DFT results

At the r²SCAN level, a neutral Y-site vacancy in orthorhombic YB [Cmcm] (36-atom host supercell, B-rich regime) shows an E_f of 1.75 eV.
According to PBEsol, neutral interstitial H in monoclinic HAlSO5 [C2/c] (32-atom supercell, referenced to the pure elements) (remark: doubtful: the cell's symmetry or starting geometry may have kept it from a lower structure) has an E_f of 3.95 eV.
At the rVV10 level, a neutral Te-site vacancy in tetragonal Ti3Te2 [I4/mmm] (45-atom host supercell, Ti-rich regime) shows an E_f of 1.10 eV.
According to WC, a neutral La-on-Sc antisite defect (site 2 of 2) in trigonal LaLuSc2Se6 [P3m1] (30-atom supercell, referenced to the pure elements) (remark: doubtful: it includes the strain energy of another functional's geometry) has an E_f of -0.88 eV.
At the MACE-MPA-0 (machine-learned potential) level, neutral interstitial Se in tetragonal ordered CdS0.2Se0.8 [I-4] (30-atom supercell, referenced to the pure elements) shows an E_f of 1.31 eV.
At the HSE06 level, a neutral Ir-site vacancy (5-fold site) in orthorhombic La2Ir3ZnGe4 [C222] (30-atom supercell, referenced to the pure elements) (remark: doubtful: it includes the strain energy of another functional's geometry) shows an E_f of 1.60 eV.
At the MACE-MPA-0 (machine-learned potential) level, a neutral W-site vacancy (site 2 of 3) in tetragonal TaW5Mo4 [P4/mmm] (40-atom supercell, referenced to the pure elements) shows an E_f of 3.12 eV.
At the r²SCAN level, a neutral Hf-on-Nb antisite defect in rhombohedral Hf2NbCr2C5 [R3m] (40-atom supercell, referenced to the pure elements) shows an E_f of -0.78 eV.